MACE-MPA-0 (machine-learned potential) predicts that W₂Ta₆Nb in Immm, orthorhombic has a Voigt–Reuss–Hill shear modulus of 58.56 GPa, an aggregate Young's modulus Y (VRH) of 162.0 GPa, a highest Γ-point phonon frequency of the simulation cell of 189.3 cm⁻¹, an enthalpy of mixing ΔH_mix from the I4/mmm end members NbW₈ and NbTa₈ of -46.49 meV per atom, a Poisson's ratio νH in the Hill approximation of 0.384 and a polycrystalline longitudinal sound velocity of 4.389 km/s.